We ran r²SCAN+rVV10 on a Co atom (in C10H10Co2O4; bonded to 5 C and Co) of reacted dicobalt hexacarbonyl tert-butylacetylene (split into C10H10Co2O4 (on Ir), CO (on Ir and O) and CO2 (with O from the slab, with no bond to the surface)) on 0.25 ML O(fcc)/Ir(111)-(2×2) (coverage 0.98 per nm²) (remark: other products may be lower) and found that its shortest bond length Co-C is 1.74 Å, its longest bond length Co-C is 2.18 Å, its bond length Co-Co is 2.47 Å and its height above the adsorbate-free surface's top heavy atom is 1.1 Å. When a Co atom (bonded to 7 C, and to Hf of the surface) of intact adsorbed CoCp(CO)2 on hydroxylated monoclinic HfO₂ (-111) facet with 2.3 terminal OH and 2.3 μ-OH groups per nm² (coverage 0.76 per nm²) is calculated with r²SCAN+rVV10 (remark: a bond of the surface opens), the shortest bond length Co-C is 1.67 Å, the longest bond length Co-C is 2.10 Å, the bond length Co-Hf (to the surface) is 3.10 Å and the height above the adsorbate-free surface's top heavy atom is 1.4 Å.